Calculated properties

wurtzite AlN (space group P63mc), Cr on Al's site, charge +2, spin 1/2, about Cs symmetry by r2SCAN on HSE06 geometries -> net spin on all the Al atoms 0.04 electrons, net spin on all the Cr atoms 1.04 electrons, net spin on all the N atoms -0.09 electrons